Computed values

- a-InGaZnO4 (cooling rate 3 K/ps), O atom (bonded to 1 In and 3 Zn; 3.21 Å from the defect) at an O vacancy holding two H (charge +2; as one H on metal and a hydroxyl; the missing O was bonded to 3 In and 1 Zn; nearest metals In at 2.1 Å, In at 2.1 Å, In at 2.6 Å, Zn at 2.7 Å and Ga at 3.2 Å): LAK on r²SCAN geometries (remark: such values missed their lab check; a learned potential made the glass) ¹⁷O quadrupolar coupling constant C_Q -2.81 MHz